Formula  Space group  Theory  Remark  Mixing enthalpy with respect to Cmcm Sr2OTe and Cmcm Sr2OSe [meV per atom]
Sr4O2TeSe  Amm2, no. 38  DFT-LDA  doubtful: it includes the strain energy of another functional's geometry  7.777